Simulation summary

Compound	System	Theory	Remark	Result
amorphous In-Ga-Zn oxide (In:Ga:Zn = 1:1:4)	Zn atom (with a share of the trapped electrons; neighbours O at 2.00, 2.07, 2.14 and 2.25 Å; nearest metal In at 2.65 Å; 2.74 Å from the defect) at interstitial H (charge -1; as a hydroxyl; nearest metals Ga at 2.4 Å, Ga at 2.6 Å, Ga at 2.6 Å, Zn at 2.7 Å and Zn at 2.8 Å)	r2SCAN	not checked against measurements; a learned potential made the glass; it may ionize in a larger cell; metals trap two of the electrons, and in HSE06 such forms are almost never as stable as charge +1; includes a lasting rearrangement of the glass; without the cell's charged background, about 0.2 eV higher per unit of positive charge; with the core hole its sign may differ	initial-state Zn 1s core-level shift (CLS) from the mean Zn binding energy in the defect-free film 0.97 eV; ΔEB(Zn 1s, initial state) with respect to the same site in the defect-free cell 0.86 eV
amorphous In-Zn oxide (In:Zn = 1:2)	Zn atom (bonded to 5 O; 3.69 Å from the defect) at an O vacancy with one H 2.6 Å away (charge -1; as H on metal; the missing O was bonded to 2 In and 1 Zn; the metals nearest to the vacant site are Zn at 1.7 Å, In at 1.7 Å, In at 1.9 Å, In at 3.2 Å and Zn at 3.7 Å)	r2SCAN	not checked against measurements; a learned potential made the glass; metals trap two of the electrons, and in HSE06 such forms are almost never as stable as charge +1; without the cell's charged background, about 0.2 eV higher per unit of positive charge; with the core hole its sign may differ	initial-state Zn 1s core-level shift (CLS) from the mean Zn binding energy in the defect-free film -0.27 eV; ΔEB(Zn 1s, initial state) with respect to the same site in the defect-free cell -0.11 eV
indium zinc oxide (amorphous, 2 In per 1 Zn)	Zn atom (bonded to 5 O; 2.73 Å from the defect) at interstitial H (charge +1; as a hydroxyl; nearest metals In at 2.5 Å, In at 2.6 Å, Zn at 2.7 Å, In at 2.8 Å and Zn at 2.9 Å)	r2SCAN	not checked against measurements; a learned potential made the glass; without the cell's charged background, about 0.2 eV higher per unit of positive charge; with the core hole its sign may differ	initial-state Zn 1s core-level shift (CLS) from the mean Zn binding energy in the defect-free film 0.03 eV; ΔEB(Zn 1s, initial state) with respect to the same site in the defect-free cell 0.05 eV
gallium zinc oxide (amorphous, 5 Ga per 1 Zn)	Zn atom (bonded to 5 O; 3.23 Å from the defect) at interstitial H (charge +1; as a hydroxyl; nearest metals Ga at 2.4 Å, Zn at 2.6 Å, Ga at 2.6 Å, Zn at 3.1 Å and Ga at 3.1 Å)	r2SCAN	not checked against measurements; a learned potential made the glass; includes a lasting rearrangement of the glass; without the cell's charged background, about 0.2 eV higher per unit of positive charge; with the core hole its sign may differ	initial-state Zn 1s core-level shift (CLS) from the mean Zn binding energy in the defect-free film -0.02 eV; ΔEB(Zn 1s, initial state) with respect to the same site in the defect-free cell 0.10 eV
gallium zinc oxide (amorphous, 1 Ga per 5 Zn)	Zn atom (bonded to 4 O; 3.43 Å from the defect) at an O vacancy holding one H (charge +1; as H on metal; the missing O was bonded to 4 Zn; nearest metals Zn at 1.8 Å, Zn at 1.9 Å, Zn at 2.6 Å, Zn at 2.7 Å and Zn at 3.1 Å)	r2SCAN	not checked against measurements; a learned potential made the glass; without the cell's charged background, about 0.2 eV higher per unit of positive charge; with the core hole its sign may differ	initial-state Zn 1s core-level shift (CLS) from the mean Zn binding energy in the defect-free film -0.18 eV; ΔEB(Zn 1s, initial state) with respect to the same site in the defect-free cell -0.21 eV
indium zinc oxide (amorphous, 1 In per 5 Zn)	Zn atom (neighbours O at 1.91, 1.97, 2.00 and 2.04 Å; nearest metal Zn at 2.66 Å), quenched sample no. 4, free of defects	r2SCAN	not checked against measurements; a learned potential made the glass	initial-state Zn 1s core-level shift (CLS) from the mean Zn binding energy in the defect-free film -0.09 eV
amorphous mixed oxide of indium, gallium and zinc in the atomic proportions 1:3:6	Zn atom (bonded to 4 O; 2.74 Å from the defect) at interstitial H (charge -1; as H on metal; nearest metals Zn at 1.6 Å, Zn at 1.9 Å, Zn at 2.7 Å, Ga at 2.9 Å and Zn at 3.3 Å)	r2SCAN	not checked against measurements; a learned potential made the glass; usually not the lowest form at this charge; includes a lasting rearrangement of the glass; without the cell's charged background, about 0.2 eV higher per unit of positive charge; with the core hole its sign may differ	initial-state Zn 1s core-level shift (CLS) from the mean Zn binding energy in the defect-free film -0.29 eV; ΔEB(Zn 1s, initial state) with respect to the same site in the defect-free cell -0.17 eV
gallium zinc oxide (amorphous, 1 Ga per 2 Zn)	Zn atom (bonded to 4 O; 2.76 Å from the defect) at an O vacancy (charge +2; the missing O was bonded to 1 Ga and 3 Zn; nearest metals Zn at 2.5 Å, Zn at 2.7 Å, Zn at 2.8 Å, Zn at 2.9 Å and Ga at 3.0 Å)	r2SCAN	not checked against measurements; a learned potential made the glass; includes a lasting rearrangement of the glass; without the cell's charged background, about 0.2 eV higher per unit of positive charge; with the core hole its sign may differ	initial-state Zn 1s core-level shift (CLS) from the mean Zn binding energy in the defect-free film 0.00 eV; ΔEB(Zn 1s, initial state) with respect to the same site in the defect-free cell -0.34 eV
low-density amorphous InGaZnO4 (5.53 g/cm³)	Zn atom (bonded to 4 O; 3.26 Å from the defect) at an O vacancy (charge +2; the missing O was bonded to 1 In, 1 Ga and 2 Zn; nearest metals Zn at 1.5 Å, Ga at 2.3 Å, In at 2.4 Å, Ga at 3.2 Å and Zn at 3.3 Å)	r2SCAN	not checked against measurements; a learned potential made the glass; without the cell's charged background, about 0.2 eV higher per unit of positive charge; with the core hole its sign may differ	initial-state Zn 1s core-level shift (CLS) from the mean Zn binding energy in the defect-free film -0.46 eV; ΔEB(Zn 1s, initial state) with respect to the same site in the defect-free cell 0.04 eV
amorphous mixed oxide of indium, gallium and zinc in the atomic proportions 2:1:3	Zn atom (bonded to 4 O; 2.18 Å from the defect) at an O vacancy (charge +2; the missing O was bonded to 1 In, 1 Ga and 2 Zn; nearest metals Zn at 2.2 Å, Ga at 2.3 Å, Zn at 2.4 Å, In at 2.6 Å and Zn at 3.4 Å)	r2SCAN	not checked against measurements; a learned potential made the glass; without the cell's charged background, about 0.2 eV higher per unit of positive charge; with the core hole its sign may differ	initial-state Zn 1s core-level shift (CLS) from the mean Zn binding energy in the defect-free film -0.34 eV; ΔEB(Zn 1s, initial state) with respect to the same site in the defect-free cell 0.10 eV
indium zinc oxide (amorphous, 1 In per 1 Zn)	Zn atom (bonded to 5 O; 3.00 Å from the defect) at interstitial H (charge -1; as H on metal; nearest metals In at 1.8 Å, In at 1.9 Å, Zn at 2.9 Å, Zn at 3.0 Å and Zn at 3.2 Å)	r2SCAN	not checked against measurements; a learned potential made the glass; usually not the lowest form at this charge; without the cell's charged background, about 0.2 eV higher per unit of positive charge; with the core hole its sign may differ	initial-state Zn 1s core-level shift (CLS) from the mean Zn binding energy in the defect-free film -0.14 eV; ΔEB(Zn 1s, initial state) with respect to the same site in the defect-free cell -0.06 eV
gallium zinc oxide (amorphous, 2 Ga per 1 Zn)	Zn atom (bonded to 4 O; to 5 O without the defect; 2.37 Å from the defect) at an O vacancy holding one H (charge +1; as H on metal; the missing O was bonded to 2 Ga and 1 Zn; nearest metals Ga at 1.6 Å, Zn at 2.4 Å, Ga at 2.4 Å, Ga at 3.1 Å and Ga at 3.1 Å)	r2SCAN	not checked against measurements; a learned potential made the glass; without the cell's charged background, about 0.2 eV higher per unit of positive charge; with the core hole its sign may differ	initial-state Zn 1s core-level shift (CLS) from the mean Zn binding energy in the defect-free film -0.23 eV; ΔEB(Zn 1s, initial state) with respect to the same site in the defect-free cell 0.44 eV
gallium zinc oxide (amorphous, 1 Ga per 1 Zn)	Zn atom (with a share of the trapped electrons; neighbours O at 1.95, 1.98 and 2.03 Å; nearest metal Zn at 2.48 Å; 2.08 Å from the defect) at an O vacancy (charge 0; the missing O was bonded to 1 Ga and 3 Zn; nearest metals Zn at 1.4 Å, Zn at 1.8 Å, Zn at 2.1 Å, Ga at 2.2 Å and Ga at 3.5 Å)	r2SCAN	not checked against measurements; a learned potential made the glass; with the core hole its sign may differ	initial-state Zn 1s core-level shift (CLS) from the mean Zn binding energy in the defect-free film 0.54 eV; ΔEB(Zn 1s, initial state) with respect to the same site in the defect-free cell 0.30 eV
indium zinc oxide (amorphous, 1 In per 3 Zn)	Zn atom (neighbours O at 1.86, 1.87 and 1.94 Å; nearest metal Zn at 3.03 Å; 2.13 Å from the defect) at an O vacancy (charge +2; the missing O was bonded to 1 In and 3 Zn; nearest metals Zn at 2.1 Å, Zn at 2.1 Å, In at 2.5 Å, Zn at 2.8 Å and In at 3.3 Å)	r2SCAN	not checked against measurements; a learned potential made the glass; without the cell's charged background, about 0.2 eV higher per unit of positive charge; with the core hole its sign may differ	initial-state Zn 1s core-level shift (CLS) from the mean Zn binding energy in the defect-free film 1.03 eV; ΔEB(Zn 1s, initial state) with respect to the same site in the defect-free cell 0.78 eV
amorphous mixed oxide of indium, gallium and zinc in the atomic proportions 5:1:6	Zn atom (bonded to 4 O; 2.70 Å from the defect) at two interstitial H from a split H2 (charge 0; as one H on metal and a hydroxyl; the metals nearest to either H are Zn at 1.7 Å, Zn at 1.8 Å, In at 2.7 Å, Zn at 2.7 Å and Zn at 2.7 Å)	r2SCAN	not checked against measurements; a learned potential made the glass; with the core hole its sign may differ	initial-state Zn 1s core-level shift (CLS) from the mean Zn binding energy in the defect-free film 0.18 eV; ΔEB(Zn 1s, initial state) with respect to the same site in the defect-free cell 0.44 eV
amorphous mixed oxide of indium, gallium and zinc in the atomic proportions 3:1:1	Zn atom (bonded to 4 O; 2.84 Å from the defect) at an O vacancy with one H 2.9 Å away (charge -1; as H on metal; the missing O was bonded to 2 In, 1 Ga and 1 Zn; the metals nearest to the vacant site are In at 1.4 Å, Ga at 1.7 Å, In at 2.5 Å, Zn at 2.5 Å and In at 3.6 Å)	r2SCAN	not checked against measurements; a learned potential made the glass; metals trap two of the electrons, and in HSE06 such forms are almost never as stable as charge +1; without the cell's charged background, about 0.2 eV higher per unit of positive charge; with the core hole its sign may differ	initial-state Zn 1s core-level shift (CLS) from the mean Zn binding energy in the defect-free film -0.04 eV; ΔEB(Zn 1s, initial state) with respect to the same site in the defect-free cell 0.16 eV
amorphous mixed oxide of indium, gallium and zinc in the atomic proportions 2:3:1	Zn atom (neighbours O at 1.92, 1.93, 1.98 and 2.08 Å; nearest metal Ga at 2.84 Å), quenched sample no. 6, free of defects	r2SCAN	not checked against measurements; a learned potential made the glass	initial-state Zn 1s core-level shift (CLS) from the mean Zn binding energy in the defect-free film 0.14 eV
amorphous mixed oxide of indium, gallium and zinc in the atomic proportions 1:2:1	Zn atom (bonded to 5 O; 3.62 Å from the defect) at an O vacancy with one H 3.9 Å away (charge -1; as H on metal; the missing O was bonded to 1 In, 2 Ga and 1 Zn; the metals nearest to the vacant site are Ga at 1.8 Å, In at 2.0 Å, In at 2.2 Å, Zn at 2.5 Å and In at 3.2 Å)	r2SCAN	not checked against measurements; a learned potential made the glass; the structure isn't a minimum in HSE06; metals trap two of the electrons, and in HSE06 such forms are almost never as stable as charge +1; without the cell's charged background, about 0.2 eV higher per unit of positive charge; with the core hole its sign may differ	initial-state Zn 1s core-level shift (CLS) from the mean Zn binding energy in the defect-free film -0.71 eV; ΔEB(Zn 1s, initial state) with respect to the same site in the defect-free cell -0.36 eV